Computed values

Ca₃Ag₃As₂P in #190 by HSEsol (remark: doubtful: it includes the strain energy of another functional's geometry) -> energy relative to the P6̄2m ordering -5.500 meV atom⁻¹
Ga4Se3S in P3m1, -4.5% biaxial strain in the (0001) plane by PET-OMAD-S+D3(BJ) (machine-learned potential) -> ΔE vs. the undeformed cell 40.05 meV atom⁻¹, mean biaxial stress (tension positive) -6.941 GPa
SnGeSiN₄ in #6, +1% uniaxial strain along [100] by DFT (PBEsol) -> distance from germanium to the furthest atom in its first coordination sphere 1.887 Å, average strain perpendicular to the loading direction -0.255 %
YTiCoNi in #26 by SevenNet-0 (machine-learned potential) -> volume per atom 16.8 Å^3/atom
In₃GaO₆ in #146, -1% biaxial strain in the (0001) plane by DFT (PBE) -> calculated E_gap 1.22 eV
BiNiO₃ in #99 by DFT (PBE) -> density of states within about 0.2 eV of the Fermi energy 0.337 states/eV per atom
Nd₂BiO₂ in #139, +2% biaxial strain in the (001) plane, other dimensions held by DFT (PBEsol) -> mean nearest-neighbor separation 2.566 Å, shortest Nd–neighbor distance in the first coordination shell 2.297 Å, distance from neodymium to the furthest atom in its first coordination sphere 2.297 Å
CuNbO₃ in #167 by DFT (r2SCAN) -> lattice parameter a 5.184 Å, unit-cell edge length c 14.22 Å, density 6.155 g/cm3, mean nearest-neighbor separation 1.983 Å, d_min(Cu–any atom) 1.978 Å